Calculated properties

disilicon dinitride oxide (Si₂N₂O) in Cmc2₁, No. 36, pair made of a N-site vacancy and H in an interstitial position (V_N–Hᵢ), charge +1, spin 1/2, about C1 symmetry, nucleus: N with 3 Si at 1.69 to 1.74 Å, 1.69 Å from the atom with the most spin | DD-PBE0 on HSE06 geometries (remark: this charge is never the stable one) | isotropic hyperfine parameter A_iso of ¹⁴N 15.9 MHz | ¹⁴N dipolar HFCC A_dip (A∥ = A_iso + 2A_dip) 4.59 MHz | ¹⁴N nuclear quadrupole coupling constant -1.80 MHz | net unpaired spin inside the atomic Voronoi polyhedron 0.084 electrons
β-silicon nitride, substitutional Mn on the Si site (Mn_Si), charge -1, spin 2, about Cs symmetry, nucleus: N with 2 Si at 1.67 Å and 1 Mn at 1.93 Å, 1.93 Å from the atom with the most spin, mean of 2 alike | DD-PBE0 on HSE06 geometries | isotropic hyperfine parameter A_iso of ¹⁴N 2.26 MHz | ¹⁴N dipolar HFCC A_dip (A∥ = A_iso + 2A_dip) 0.78 MHz | ¹⁴N nuclear quadrupole coupling constant 1.08 MHz | net unpaired spin inside the atomic Voronoi polyhedron 0.077 electrons
low quartz (silica), pair made of substitutional N on the O site and substitutional N on the O site (N_O–N_O), charge +1, spin 1/2, about C1 symmetry, nucleus: N with 1 N at 1.38 Å and 2 Si at 1.81 to 1.87 Å, part of the defect and with the most spin | HSE | isotropic hyperfine parameter A_iso of ¹⁴N 21.9 MHz | ¹⁴N dipolar HFCC A_dip (A∥ = A_iso + 2A_dip) 24.8 MHz | ¹⁴N nuclear quadrupole coupling constant 3.88 MHz | quadrupole asymmetry parameter 0.50 | net unpaired spin inside the atomic Voronoi polyhedron 0.458 electrons | s contribution to the site's PAW-sphere spin magnetisation 0.013 electrons
gallium nitride (GaN), N self-interstitial (Nᵢ), charge 0, spin 1/2, about Cs symmetry, nucleus: N with 1 N at 1.34 Å and 2 Ga at 1.88 to 1.90 Å, part of the defect and with the most spin | DD-PBE0 on HSE06 geometries | isotropic hyperfine parameter A_iso of ¹⁴N 23.0 MHz | ¹⁴N dipolar HFCC A_dip (A∥ = A_iso + 2A_dip) 31.6 MHz | ¹⁴N nuclear quadrupole coupling constant -3.02 MHz | net unpaired spin inside the atomic Voronoi polyhedron 0.608 electrons
bixbyite indium oxide, N in an interstitial position (Nᵢ), charge 0, spin 1/2, about C1 symmetry, nucleus: N with 1 O at 1.34 Å and 3 In at 2.13 to 2.40 Å, part of the defect and with the most spin | r2SCAN on HSE06 geometries (remark: in a test radical the isotropic part was over 25% off the all-electron value) | isotropic hyperfine parameter A_iso of ¹⁴N 34.7 MHz | ¹⁴N dipolar HFCC A_dip (A∥ = A_iso + 2A_dip) 28.5 MHz
h-boron nitride in P6₃/mmc, No. 194, substitutional O on the N site (O_N), at the measured lattice, charge 0, spin 1/2, about Cs symmetry, nucleus: N with 3 B at 1.43 to 1.46 Å, 3.88 Å from the atom with the most spin, mean of 2 alike | r2SCAN on HSE06 geometries (remark: in a test radical the isotropic part was over 25% off the all-electron value) | isotropic hyperfine parameter A_iso of ¹⁴N 0.49 MHz | ¹⁴N dipolar HFCC A_dip (A∥ = A_iso + 2A_dip) 0.12 MHz
aluminum nitride (AlN), pair made of H in an interstitial position and the N self-interstitial (Hᵢ–Nᵢ), charge +1, spin 1/2, about C1 symmetry, nucleus: N with 1 H at 1.03 Å, 1 N at 1.34 Å and 2 Al at 1.90 to 1.93 Å, part of the defect, 1.34 Å from the atom with the most spin | PBEsol on HSE06 geometries | isotropic hyperfine parameter A_iso of ¹⁴N 0.20 MHz | ¹⁴N dipolar HFCC A_dip (A∥ = A_iso + 2A_dip) 11.5 MHz | ¹⁴N nuclear quadrupole coupling constant 3.16 MHz | net unpaired spin inside the atomic Voronoi polyhedron 0.179 electrons
beta-silicon carbide, N in an interstitial position (Nᵢ), 3C polytype, charge 0, spin 1/2, about C2v symmetry, nucleus: N with 1 C at 1.38 Å and 2 Si at 1.70 Å, part of the defect, 1.38 Å from the atom with the most spin | PBEsol on HSE06 geometries | isotropic hyperfine parameter A_iso of ¹⁴N -2.82 MHz | ¹⁴N dipolar HFCC A_dip (A∥ = A_iso + 2A_dip) 4.26 MHz | ¹⁴N nuclear quadrupole coupling constant -4.02 MHz | net unpaired spin inside the atomic Voronoi polyhedron 0.073 electrons
rutile SnO2 in P42/mnm, N on O's site, charge +3, spin 1, about C1 symmetry, nucleus: N with 1 O at 1.27 Å and 1 Sn at 2.22 Å, part of the defect and with the most spin | HSE (remark: this charge is never the stable one) | isotropic hyperfine parameter A_iso of ¹⁴N 29.2 MHz | ¹⁴N dipolar HFCC A_dip (A∥ = A_iso + 2A_dip) -18.3 MHz | ¹⁴N nuclear quadrupole coupling constant 1.89 MHz | quadrupole asymmetry parameter 0.52 | net unpaired spin inside the atomic Voronoi polyhedron 1.255 electrons | s contribution to the site's PAW-sphere spin magnetisation 0.036 electrons
corundum (alumina), pair made of substitutional N on the O site and H in an interstitial position (N_O–Hᵢ), charge -1, spin 1/2, about C1 symmetry, nucleus: N with 4 Al at 1.82 to 1.89 Å, part of the defect, 3.55 Å from the atom with the most spin | PBEsol on HSE06 geometries (remark: this charge is never the stable one) | isotropic hyperfine parameter A_iso of ¹⁴N -0.05 MHz | ¹⁴N dipolar HFCC A_dip (A∥ = A_iso + 2A_dip) 0.09 MHz | ¹⁴N nuclear quadrupole coupling constant -0.53 MHz | net unpaired spin inside the atomic Voronoi polyhedron 0.000 electrons
HfSiO4 in I41/amd, N on O's site next to interstitial H, charge -1, spin 1/2, about C1 symmetry, nucleus: N with 1 H at 1.03 Å, 1 Si at 1.70 Å and 2 Hf at 2.18 to 2.28 Å, part of the defect, 3.86 Å from the atom with the most spin | HSE (remark: this charge is never the stable one) | isotropic hyperfine parameter A_iso of ¹⁴N -0.17 MHz | ¹⁴N dipolar HFCC A_dip (A∥ = A_iso + 2A_dip) 0.08 MHz | ¹⁴N nuclear quadrupole coupling constant 2.22 MHz | quadrupole asymmetry parameter 0.52 | net unpaired spin inside the atomic Voronoi polyhedron 0.001 electrons
monoclinic hafnium oxide, pair made of substitutional N on the O site and substitutional Si on the Hf site (N_O–Si_Hf), charge +2, spin 1/2, on the O site with 3 Hf at a mean 2.08 Å, about C1 symmetry, nucleus: N with 1 O at 1.36 Å, 1 Si at 1.82 Å and 1 Hf at 2.22 Å, part of the defect and with the most spin | PBEsol on HSE06 geometries | isotropic hyperfine parameter A_iso of ¹⁴N 25.2 MHz | ¹⁴N dipolar HFCC A_dip (A∥ = A_iso + 2A_dip) 36.6 MHz | net unpaired spin inside the atomic Voronoi polyhedron 0.672 electrons